Simulation summary

Compound	Symmetry	Case	Method	Result
CuGaTeS	Cc	F_Te, growth conditions giving the lowest defect formation energy	r2SCAN with HSE06 band edges	formation energy with Fermi level at valence band top (charge +1) 0.87 eV; formation energy with Fermi level at valence band top (charge 0) 1.95 eV; formation energy with Fermi level at valence band top (charge -1) 2.79 eV
hexagonal La2O3	-	Zr_La-N_O complex	HSE	metastable transition level above valence band (+4/+3) 1.57 eV; metastable transition level below conduction band (+4/+3) 3.74 eV; metastable transition level above valence band (+3/+2) 2.09 eV; metastable transition level below conduction band (+3/+2) 3.22 eV; metastable transition level above valence band (+2/+1) 2.22 eV; metastable transition level below conduction band (+2/+1) 3.08 eV